Calculated properties

Q: What does PBEsol give for Al1 N1 (Fm-3m) (-3.6% equibiaxial strain in (001))?
A: The E(ε) − E(0) is 38.56 meV atom⁻¹ and the average in-plane stress (tensile positive) is -22.44 GPa.